Calculated properties

NaLi2InF6 in No. 146 by SevenNet-0 (machine-learned potential) => cell volume per atom 12.4 Å^3/atom
ordered Ba0.75Ca0.25S in No. 139 by SevenNet-l3i5 (machine-learned potential) => energy difference ΔE with respect to the P4/mmm ordered configuration -7.410 meV/atom